Our DFT code (PBEsol with a tuned U) gives a hole carrier in the zircon phase of HfSiO₄ with applied lattice strains of −2.5% and +2% a self-trapping energy of 0.253 eV, a hopping barrier of 0.385 eV and an optical depth of 1.84 eV.
VASP (tuned hybrid, single points) gives an excess hole in strained rutile-structured SnO₂ (ε = +0.7%, 0%) a self-trapping energy of 0.279 eV, a hopping barrier of 0.360 eV and an optical depth of 1.80 eV.
Our DFT code (PBEsol with a tuned U) predicts that a hole in MgO under strains of −1% and +1% has a self-trapping energy of 0.236 eV and a hopping barrier of 0.395 eV.
HSE with exact exchange tuned to Koopmans' condition for each design predicts that h⁺ in Al₂O₃ (corundum) at 0% and −1.2% strain has a self-trapping energy of 0.683 eV, a hopping barrier of 0.122 eV, an optical depth of 2.51 eV and an energy left once the hole has gone of 0.000 eV.
Our DFT code (PBEsol with a tuned U) gives a hole in corundum Ga2O3 at strains of +3% and −1.8% a self-trapping energy of 0.546 eV, a hopping barrier of 0.402 eV and an optical depth of 2.20 eV.
Our DFT code (PBEsol+U) gives h⁺ in In₂O₃ (corundum) at −1% and −1% strain a self-trapping energy of 0.738 eV, a hopping barrier of 0.420 eV and an optical depth of 2.05 eV.